Simulation summary

- reaction Pt(Cp)* → Pt* + (Cp)* on Si-terminated PtSi(011) (axes b < a < c): harmonic transition-state theory on optB88-vdW//rev-vdW-DF2 (remark: the same calculation in rev-vdW-DF2 missed its lab check on barriers; the saddle has no imaginary mode on a rigid slab) log₁₀ of the forward rate constant k_f (s⁻¹) at 200 °C 7.7, log₁₀ of the forward rate constant k_f (s⁻¹) at 300 °C 8.8, log₁₀ of the forward rate constant k_f (s⁻¹) at 400 °C 9.6, base-10 logarithm of the per-site reverse rate constant in s⁻¹ at 300 °C and unit coverages 12.2
- Br⁺ fragment ion production via e⁻ + SeHBr → SeH + Br⁺ + 2e⁻ in the gas phase: ωB97M-V//ωB97X-D3(BJ) (remark: not checked against measurements) thermochemical threshold E_th(0 K) 13.70 eV
- amorphous multicomponent oxide with In, Ga and Zn cations in a mole ratio of 5:1:3, Zn atom (bonded to 4 O; 2.82 Å from the defect) at interstitial H (charge -1; as H on metal; nearest metals In at 2.0 Å, In at 2.0 Å, Zn at 2.4 Å, Zn at 2.8 Å and In at 3.6 Å): HSE06 on r2SCAN geometries (remark: such values missed their lab check; a learned potential made the glass; usually not the lowest form at this charge) nuclear quadrupole coupling constant C_Q of ⁶⁷Zn 20.7 MHz
- ZnO, N interstitial (N(i)), q = +1, S = 1, approx. Cs point group: PBEsol on HSE06 geometries combined contribution of all nitrogen atoms to the net spin magnetisation 1.05 electrons, combined contribution of all oxygen atoms to the net spin magnetisation 0.75 electrons, combined contribution of all zinc atoms to the net spin magnetisation 0.20 electrons
- Co (space group Fm-3m), free-standing 1.21 nm thick (100) film, number of atomic layers N = 7: PBEsol Fermi-level DOS per atom 1.21 states/(eV atom)
- monoclinic ZrO2 (space group P21/c), C on O's site next to N on O's site, in its lowest form at each charge: r2SCAN (remark: not checked against measurements) lowest principal elastic dipole moment at charge +1 and E_F = E_v (positive sign: defect expands the lattice) -4.1 eV, intermediate principal value of the elastic dipole tensor (positive = expansive) for charge state +1, Fermi level at the VBM 2.7 eV, largest principal value of the elastic dipole tensor in charge state +1 with the Fermi level at the VBM (positive for lattice expansion) 5.1 eV
- zinc blende SiC, B dopant on a C site (B(C)), 3C polytype, charge 0, spin 1/2, about C1 symmetry, nucleus: Si with 3 C at 1.88 to 1.91 Å and 1 B at 1.93 Å, 1.93 Å from the atom with the most spin: HSE06 spin density integrated over the atom's Voronoi cell 0.016 electrons, net s-electron spin within the atom's projector augmented-wave sphere -0.001 electrons, atomic p spin population ρ_p (PAW sphere) 0.005 electrons, atomic d spin population ρ_d (PAW sphere) 0.008 electrons
- bare Ru(0001) slab, reaction thiophene → C4H4S* (with its ring open), simulation cell cross-section 1.01 nm²: r2SCAN+rVV10 C–S separation at the saddle point for the bond that breaks 1.97 Å, lower bound on ν_imag of the transition state 230 cm-1, zero-point energy correction to the transition-state energy relative to the separated reactants -0.06 eV
- bare silicon (001) surface with a 2×1 reconstruction, band of the symmetric Si-H stretch of SiH3 bonded to Ge (one mode per cell) at the reacting site after the step SiH4(g) → SiH3* + H* (at neighbouring atoms of two dimers in one row (bare Si and bare Ge)), supercell cross-section 2.4 nm²: rev-vdW-DF2 (remark: the product may have lower forms) wave number (harmonic) 2131 cm-1
- neutral V atom interacting with a neutral La atom in vacuum, lowest-energy spin-unrestricted solution found: scalar-relativistic CCSD(T) (remark: unlike r2SCAN's) twice the total spin projection (2S_z) at 1.3 Å 2
- amorphous InGaZnO4 of low density (5.24 g/cm³), O atom (bonded to 2 In and 1 Zn at 1.94 to 2.16 Å), defect-free, quenched sample 4: HSE06 on r2SCAN geometries (remark: such values missed their lab check; a learned potential made the glass) ¹⁷O C_Q 3.72 MHz
- α-quartz SiO2 (space group P3221), Si vacancy (V(Si)), ground-state configuration in each charge state: r2SCAN (remark: depends on the cell's size; not checked against measurements) Ω_rel at q = 0 -6.3 Å^3, slope of the defect formation energy versus biaxial strain in the (001) plane (tensile positive) for charge state 0 -86 meV/%, dE_f/dε for uniaxial stress ∥ [100] (ε > 0 in tension, q = 0, min. over orientations) -80 meV/%, rate of change of the formation energy with uniaxial-stress tensile strain along [100], q = 0, highest value over orientations 45 meV/%